First-principles data

AuLa (space group Pnma, No. 62) by r2SCAN+D3(BJ)-ATM (remark: doubtful: it includes the strain energy of another functional's geometry) → formation energy -0.9 eV/atom
MoCrNb (space group Imma, No. 74) by DFT (PBEsol) → formation energy 0.1 eV/atom